Simulation summary

IrCoGe4 (101) surface (P4/mmm), 10.0-Å-thick slab / r²SCAN+rVV10 / D(E) averaged from about 0.2 eV below to about 0.2 eV above E_F: 0.620 states/eV per atom
ordered Sn0.1875Si0.8125 (Cm) / r2SCAN / a: 26.13 angstrom / unit-cell parameter b: 3.992 angstrom / unit-cell parameter c: 6.930 angstrom